Simulation summary

Calculations on Pb3CdS4 (P4/mmm, #123) with PET-MAD-S 1.6 (machine-learned potential) yield a bulk modulus B0 of 57 GPa.

With PET-OMat-S (machine-learned potential), we obtain for CoNiV2Sb4 (P312, #149) (remark: doubtful: it relaxed to a cell whose proportions differ from the given one's by over 8%) a bulk modulus B0 of 119 GPa.

With MACE-MPA-0 (machine-learned potential), we obtain for Ag7Ni3 (C2/m, #12) a bulk modulus B0 of 100 GPa.

With rigid-ion Morse (force field), we obtain for BaGeO3 (R-3m, #166) (constrained to the BaSiO3 lattice) a bulk modulus B0 of 180 GPa.

Calculations on ordered Mg0.125Zn0.875Se (I-42m, #121) with PET-OMat-S+D3(BJ) (machine-learned potential) yield a bulk modulus B0 of 61 GPa.

With PET-OMat-S (machine-learned potential), we obtain for Mg3HgSe2Te2 (Amm2, #38) a bulk modulus B0 of 39 GPa.

Calculations on Ge2CdS2Te (P-3m1, #164) with MACE-MPA-0 (machine-learned potential) yield a bulk modulus B0 of 62 GPa.

Calculations on Ir2Te (P63/mmc, #194) with PBEsol yield a bulk modulus B0 of 207 GPa.

With rev-vdW-DF2, we obtain for In2TeS4 (C2/m, #12) a bulk modulus B0 of 20 GPa.

Calculations on RbIrSbO6 (P312, #149) with MACE-MPA-0 (machine-learned potential) yield a bulk modulus B0 of 37 GPa.

With PET-OMat-S (machine-learned potential), we obtain for Rh7Ag (Fm-3m, #225) a bulk modulus B0 of 211 GPa.

Calculations on BaPb2Te3 (P-3m1, #164) with PET-OMAD-S (machine-learned potential) yield a bulk modulus B0 of 37 GPa.